DFT results

r2SCAN with HSE06 band edges run on sulvanite-type copper tantalum sulfide in P-43m, No. 215, native S interstitial (S_{i}), in the growth environment that most promotes this defect finished: defect formation energy with EF halfway between the VBM and CBM = 1.33 eV
DFT (r2SCAN) run on (110) half-Heusler SnAuEr surface, SnAuEr termination above SnAuEr (remark: 4f levels left out) finished: direction-averaged surface stress (tensile positive) = 1.3 N/m
r2SCAN with HSE06 band edges run on orthorhombic Zn2HgS3 in Fdd2, No. 43, Li on the Hg site (Li_{Hg}), in the growth environment that most promotes this defect (remark: further charges may be stable) finished: defect formation energy with EF halfway between the VBM and CBM = 0.05 eV
r2SCAN+U+rVV10 run on Mg3MnCl8 in R-3m finished: mean atomic volume = 22.3 A^3/atom